Calculated properties

Within HSE06 hybrid DFT, Ti$_{6}$Ta$_{2}$Mo(11-20) surface [P-3] (film thickness 15.7 Å) (remark: doubtful: it includes the strain energy of another functional's geometry) is found to have a γ$_{surf}$ of 2.38 J/m2.